{"compound": "orthorhombic Ge4Hf2Ni4Ti", "space_group": "Immm", "system": "+0.8% uniaxial strain along [010]", "method": "HSE06 hybrid DFT", "average volume per atom [Å3/atom]": 14}